formula; space group; case; method; E_vac − E_F [eV]
monoclinic Cu₃O₂(AsF₆); C2/m; (110) surface, outermost layer a half layer of F, subsurface O, 2 Cu, O, F and F; r2SCAN+rVV10; 6.2